Calculated properties

CsMnSb (space group P4/nmm) was studied in r²SCAN, where its atomic volume equals 34 Å^3/atom.